| crystal | case | functional | remark | base-10 logarithm of the Arrhenius A factor for reaction from the adsorbed precursor state in s⁻¹ at 250 °C | common logarithm of the forward reaction rate coefficient (per second, from the adsorbed state) at 250 °C |
|---|---|---|---|---|---|
| clean (110) surface of tungsten | reaction [C4H9S]* + Ta(NtBu)(NMe2)3 → NMe2* + [C4H9S]Ta(NtBu)(NMe2)2 (Ta(NtBu)(NMe2)3 = (tert-butylimido)tris(dimethylamido)tantalum) at a full inhibitor layer of butanethiol (bound by BuSH → C4H9S* + ½ H2; 6.1 per nm²), A = 1.48 nm², P = 10 Pa | transition-state theory on r²SCAN+rVV10 | not checked against measurements; an inhibitor lifts off the surface, over an unknown barrier; from a constrained structure, not a true saddle; with estimated vibrations | 9.1 | -81.6 |